Calculated properties

Ru(CH3)Cl3* + H* -> RuCl3* + CH4* step on the Al-terminated RuAl(100) slab by optB88-vdW//rev-vdW-DF2 (remark: the same calculation in rev-vdW-DF2 missed its lab check) → activation barrier from the separately adsorbed reactants 0.79 eV
clean NiSi(010) (Pnma setting, b the shortest axis), surface Ni atom (bonded to 4 Si, and to Br of the adsorbate; 0.2 Å above the adsorbate-free surface's top heavy atom) beside intact adsorbed HBr, coverage 0.89 per nm² by r2SCAN ΔSCF on r2SCAN+rVV10 geometries (remark: its lab check passed, but had no case like this; the thin slab distorts; the surface is metastable, as it has a lower form; at best metastable, as a reacted form is lower) → core-level Ni 2p3/2 binding-energy shift (relative to the substrate's own line) -0.86 eV, initial-state part of the Ni 2p3/2 shift (relative to the substrate's own line) -0.86 eV, final-state (screening) part of the Ni 2p3/2 shift (relative to the substrate's own line) 0.00 eV